DFT results

crystal  system  functional  remark  result
SiO₂ in the amorphous state  reaction Si-O + HF → Si-F + H-O of one molecule with one Si-O bond, product state for one 1.62 Å Si–O bond chosen for a low-energy transition state, attacked Si bonded to 4 O, leaving O bonded to 2 Si with a bond angle of 128°  r²SCAN+rVV10  a learned potential made the glass  q_Bader(attacked Si) 3.27 e; q_Bader(leaving O) -1.50 e; Bader charge of the molecule-derived F -0.84 e; Bader charge q(H) of the transferred atom 0.69 e
Si₄₀O₄₀N₁₈C₁₀H₁₄ model of amorphous SiOCN with 11 at.% hydrogen  reaction Si-C + H2O → Si-OH + H-C of one molecule with one Si-C bond, at one 1.88 Å bond picked as typical, with the attacked Si bonded to 2 O, 1 N and 1 C, and the leaving C to 4 Si at angles of 105°, 111° and 122° to the bond, at the transition state  r²SCAN+rVV10  the glass is a bond-switching model  q_Bader(attacked Si) 3.13 e; q_Bader(leaving C) -2.52 e; Bader charge of the molecule-derived O -1.38 e; Bader charge q(H) of the transferred atom 0.43 e
a-SiOₓ (x = 1.5, Si₄₄O₆₆ model)  reaction Si-Si + NH3 → Si-NH2 + H-Si of one molecule with one Si-Si bond, at one 2.42 Å bond picked for a low transition state, with the attacked Si bonded to 2 O and 2 Si, and the leaving Si to 2 O and 2 Si at angles of 101°, 105° and 125° to the bond, before the molecule comes  r²SCAN+rVV10  the glass is a bond-switching model  q_Bader(attacked Si) 1.68 e; q_Bader(leaving Si) 1.64 e
OSG network (SiCOH) of composition Si₂₇C₁₈O₄₅H₅₄ with 1.5 silicon atoms per CH3 group  reaction Si-O + H2O → Si-OH + H-O of one molecule with one Si-O bond, in the transition-state structure for one 1.63 Å bond of the attacked SiO4 unit, selected for a low-energy TS, the leaving O bridging 2 Si at an angle of 126°  r²SCAN+rVV10  the glass is a bond-switching model  q_Bader(attacked Si) 3.26 e; q_Bader(leaving O) -1.57 e; Bader charge of the molecule-derived O -1.41 e; Bader charge q(H) of the transferred atom 0.67 e